Calculated properties

PBEsol gives a neutral O vacancy in wurtzite MgO in P63mc (36-atom cell) a calculated maximum gap around the Fermi energy of 2.097 eV and a calculated gap between the highest occupied and lowest unoccupied levels of 2.097 eV. When undoped MgO (rocksalt, Fm-3m) is measured, the band gap is 7.77 eV (300 K).

HSE06@PBE predicts that monoclinic Bi5SbTe9 in Cm has a calculated maximum gap around the Fermi energy of 0.496 eV and a calculated gap between the highest occupied and lowest unoccupied levels of 0.496 eV.